| Crystal | Space group | Theory | Remark | Highest phonon wavenumber at q = 0 (without LO–TO splitting) [cm⁻¹] |
|---|---|---|---|---|
| trigonal GaYBN3 | P3m1 | PET-OMAD-S (machine-learned potential) | without LO-TO splitting | 1174 |